ordered Sc0.5In1.5TiZnN (Fmmm, #69) by GGA-PBEsol -> average volume per atom 17 Å^3/atom
NiCu6 (P-1, #2) by HSE12s -> average volume per atom 12 Å^3/atom